Calculations on the (001) surface of YCdScTe4 (Imma) with r2SCAN+rVV10 (remark: may be polar) yield a surface formation energy of 0.58 J m-2.
Calculations on the (111) surface of Si3O3N2 (Cmc21) with r2SCAN yield a surface formation energy of 2.27 J m-2.
With r2SCAN+rVV10, we obtain for a (2-1-11)-oriented surface of NdAgCl4 (P3, trigonal) (remark: perhaps lowered by a distortion) a surface formation energy of 0.48 J m-2.
With r2SCAN+rVV10, we obtain for a (20-1)-oriented surface of La3RhC4 (C2/m, monoclinic) a surface formation energy of 1.17 J m-2.
With r2SCAN+rVV10, we obtain for a (111)-oriented surface of Rh3In3Bi4 (Im-3m, cubic) a surface formation energy of 0.58 J m-2.
Calculations on a (001)-oriented surface of NiAl5O9 (Cc, monoclinic) with r2SCAN+U (remark: may be polar) yield a surface formation energy of 1.82 J m-2.
Calculations on a (10-2)-oriented surface of TiTe3 (titanium tritelluride) (P2_1/m, monoclinic) with r2SCAN+D4 yield a surface formation energy of 0.21 J m-2.
With r2SCAN, we obtain for the (120) surface of Ba3Si4Te (Pnma) a surface formation energy of 0.47 J m-2.
Calculations on a (11-20)-oriented surface of Y2Ni12P7 (P-6, hexagonal) (non-spin-polarized) with r2SCAN+rVV10 yield a surface formation energy of 1.91 J m-2.
Calculations on a (0001)-oriented surface of K3Sc4Te8 (P6_3/mmc, hexagonal) with r2SCAN+rVV10 yield a surface formation energy of 0.42 J m-2.
With r2SCAN+rVV10, we obtain for the (0001) surface of CuInTa2S4 (P3m1) a surface formation energy of 0.40 J m-2.
With r2SCAN, we obtain for the (103) surface of Fe2Co (P4/mmm) a surface formation energy of 2.69 J m-2.
Calculations on a (101)-oriented surface of Zr5In7Ga5Sn3 (I4/m, tetragonal) with r2SCAN yield a surface formation energy of 0.78 J m-2.
Calculations on the (20-23) surface of AlNbN2 (P63mc) with r2SCAN (remark: may be polar) yield a surface formation energy of 2.17 J m-2.
With r2SCAN, we obtain for a (011)-oriented surface of Rb6Cu3Mn2TaSe4S8 (Fddd, orthorhombic) a surface formation energy of 0.17 J m-2.
Calculations on the (11-20) surface of Bi3O3(AsO4) (R3m) with r2SCAN yield a surface formation energy of 0.36 J m-2.
Calculations on a (3-2-12)-oriented surface of KSr7Bi3Te3 (R3, rhombohedral) with r2SCAN+rVV10 (remark: may be polar) yield a surface formation energy of 0.65 J m-2.
With r2SCAN, we obtain for a (0001)-oriented surface of MgPtAl2O6 (R3, rhombohedral) a surface formation energy of 1.77 J m-2.
With r2SCAN, we obtain for a (001)-oriented surface of PbZr2N2 (P4/nmm, tetragonal) a surface formation energy of 0.29 J m-2.
Calculations on the (111) surface of ScGe (Cmcm) with r2SCAN yield a surface formation energy of 1.07 J m-2.
Calculations on the (010) surface of YPbSnGe (Cmcm) with r2SCAN yield a surface formation energy of 0.52 J m-2.
Calculations on a (101)-oriented surface of B2CS (I-42d, tetragonal) with r2SCAN yield a surface formation energy of 1.61 J m-2.
With r2SCAN, we obtain for a (21-30)-oriented surface of CaO (calcia) (P6_3/mmc, hexagonal) a surface formation energy of 0.89 J m-2. In the lab, CaO (Fm-3m) shows a mean surface energy of 1.31 J/m² (296 K, total surface energy, heat of solution).
Calculations on a (100)-oriented surface of PdOsSbTe3 (P2_1, monoclinic) with r2SCAN yield a surface formation energy of 0.66 J m-2.